According to HSE06, a C vacancy with added 3 H near the interface of SiO2 on the polar faces of 4H-SiC (3.8 Å deep in 4H-SiC, interface 1, Si-face (0001) 4H-SiC/SiO₂) (remark: one site in one model; not checked against measurements) has a reaction energy of defect passivation against molecular H₂, with the Fermi level half the band gap above the 4H-SiC valence band edge (positive if endothermic, negative if exothermic) of -0.79 eV.

According to HISS, a V_N–H complex near the pseudomorphic Al₀.₂₅Ga₀.₇₅N/GaN(0001) interface (1.0 Å into the Al0.25Ga0.75N from interface 1, the Ga face, (0001), of GaN against Al0.25Ga0.75N) (remark: one site in one model; the passivant doesn't stay bonded at the defect; not checked against measurements) has a defect passivation energy with a reservoir of H₂ molecules and a mid-gap Fermi level in GaN (negative for an exothermic reaction) of -0.01 eV.

According to HISS, a Ge DB (O_3 back-bonds) with added H near the GeO₂/Ge(111) interface (5.9 Å from interface 2 on the amorphous GeO₂ side) (remark: one site in one model; its depth differs with its charge; a lower structure may be missing; not checked against measurements) has an E(products) − E(reactants) for passivation by atom exchange with molecular H₂, with εF at germanium midgap of -1.49 eV.